First-principles data

r²SCAN+rVV10 predicts that orthorhombic AuSO4 [No. 61] has a field gradient Vzz (Au) of 6.30 ×10²¹ V/m², a field gradient's asymmetry (Au) of 0.42, a quadrupole coupling size (Au) of 83.3 MHz and a highest NQR line (Au) of 42.9 MHz.